DFT results

RPBE//r2SCAN+rVV10 gives a neutral Sb atom on As's site in clean GaAs(111)A-2×2 (1.66 nm² cell) (remark: r2SCAN+rVV10 missed its lab check) a segregation energy from layer 6 to a fourfold site in layer 2, negative if favored of -0.11 eV, a segregation energy L6 → L2 (3-fold), negative = favourable of -0.24 eV and an E$_{seg}$, 6th → 4th layer (negative if favorable) of -0.07 eV.